First-principles data

MACE-MPA-0 (machine-learned potential) gives CSi2O6 (#21) (remark: without LO-TO splitting) a highest zone-center phonon frequency of 1206 cm⁻¹.
MACE-MPA-0 (machine-learned potential) gives Ir2CuP2I2 (#216) (remark: without LO-TO splitting) a highest zone-center phonon frequency of 335 cm⁻¹.
SevenNet-l3i5 (machine-learned potential) predicts that SnFCl (P4/nmm) (remark: without LO-TO splitting) has a highest zone-center phonon frequency of 223 cm⁻¹.
PET-MAD-S 1.6 (machine-learned potential) gives KClF4 (I4/mcm) (remark: without LO-TO splitting) a highest zone-center phonon frequency of 499 cm⁻¹.
DFT (LDA) predicts that Hg3Sb (#221) (remark: without LO-TO splitting) has a highest zone-center phonon frequency of 96 cm⁻¹.
PET-OMat-S (machine-learned potential) predicts that Hg3S2Se (#157) (remark: without LO-TO splitting) has a highest zone-center phonon frequency of 248 cm⁻¹.
DFT-PBE gives a sheet of InTe (remark: without LO-TO splitting) a highest zone-center phonon frequency of 196 cm⁻¹.
DFT-PBEsol predicts that Ga2S2Te (I41md) (+3.6% biaxial strain in the (001) plane) (remark: without LO-TO splitting) has a highest zone-center phonon frequency of 367 cm⁻¹.
DFT-PBEsol predicts that AlW2N (#194) (remark: without LO-TO splitting) has a highest zone-center phonon frequency of 610 cm⁻¹.
PET-OMat-S (machine-learned potential) gives BiSn5 (#166) (remark: without LO-TO splitting) a highest zone-center phonon frequency of 118 cm⁻¹.
MACE-MPA-0 (machine-learned potential) predicts that Ga3ScO6 (#146) (remark: without LO-TO splitting) has a highest zone-center phonon frequency of 637 cm⁻¹.
PET-OMat-S (machine-learned potential) gives NiCo4Rh (#8) (remark: without LO-TO splitting) a highest zone-center phonon frequency of 286 cm⁻¹.
MACE-MPA-0 (machine-learned potential) gives GaScO3 (R3m) (remark: without LO-TO splitting) a highest zone-center phonon frequency of 660 cm⁻¹.
DFT-PBE predicts that Sn3HfO8 (#65) (-1.5% biaxial strain parallel to (001)) (remark: without LO-TO splitting) has a highest zone-center phonon frequency of 754 cm⁻¹.
SevenNet-0 (machine-learned potential) gives Ti3TaO8 (#21) (remark: without LO-TO splitting) a highest zone-center phonon frequency of 730 cm⁻¹.
SevenNet-0 (machine-learned potential) predicts that WCrCN (#160) (remark: without LO-TO splitting) has a highest zone-center phonon frequency of 626 cm⁻¹.
DFT-PBE predicts that In3Bi (Fm-3m) (remark: without LO-TO splitting) has a highest zone-center phonon frequency of 74 cm⁻¹.
PET-OMat-S (machine-learned potential) gives GaIn3SbAs3 (#160) (remark: without LO-TO splitting) a highest zone-center phonon frequency of 233 cm⁻¹.
DFT-r2SCAN predicts that a sheet of TaS2 (remark: without LO-TO splitting) has a highest zone-center phonon frequency of 398 cm⁻¹.
MEAM (force field) predicts that Co3Fe4Mn (#35) (remark: without LO-TO splitting) has a highest zone-center phonon frequency of 301 cm⁻¹.
DFT-PBE gives GaInPSb (#156) (+2% biaxial strain parallel to (0001)) (remark: without LO-TO splitting) a highest zone-center phonon frequency of 290 cm⁻¹.
DFT-PBEsol gives PbCu2GeS4 (#82) (remark: without LO-TO splitting) a highest zone-center phonon frequency of 343 cm⁻¹.
PET-OMat-S (machine-learned potential) gives WSiC2 (#156) (remark: without LO-TO splitting) a highest zone-center phonon frequency of 769 cm⁻¹.
PET-OMat-S (machine-learned potential) predicts that SnCu4N4 (#215) (remark: without LO-TO splitting) has a highest zone-center phonon frequency of 572 cm⁻¹.